Simulation summary

| compound | symmetry | theory | n at 589 nm |
|---|---|---|---|
| Ag2SnGeSe4 | Pmn2_1 | r²SCAN+rVV10 shifted to the HSE06 gap | 3.10 |
| Au(O2)F4 | P-1 | r²SCAN+rVV10 shifted to the HSE06 gap | 0.93 |